Simulation summary

Within HSE06 on r²SCAN geometries, an O atom (bonded to 1 In and 2 Zn; 1.75 Å from the defect) at interstitial H (charge +1; as a hydroxyl; nearest metals Zn at 2.5 Å, In at 2.6 Å, Zn at 2.6 Å, Zn at 2.6 Å and Zn at 2.6 Å) in amorphous In-Zn mixed oxide with a molar In-to-Zn ratio of 1:3 (remark: such values missed their lab check; a learned potential made the glass) is found to have a NQCC C_Q for ¹⁷O of 3.08 MHz.
Within r²SCAN+rVV10, the reaction BuCHCH2 → C6H12(CH3)* (in which the surface's Si-C bond parts, with what it took from the surface in brackets; BuCHCH2 = 1-hexene) on methylated amorphous SiO$_2$ with 2.8 Si-CH$_3$/nm² and 1.4 OH/nm² (model of SiOCH) (simulation cell cross-section 1.45 nm²) (remark: one patch of a glass that a learned potential made; the slab may have a lower form) is found to have an interatomic distance across the newly formed C–Si bond in the relaxed product of 1.85 Å and a length of the new C-C bond in the product of 1.52 Å.